[LAK] hexagonal ordered W0.375Mo0.625N in P-6m2, P-on-N substitution (site 4 of 4), 4.17% P doping: electronic DOS in a window of about ±0.4 eV centered on the Fermi energy = 0.377 states/eV per atom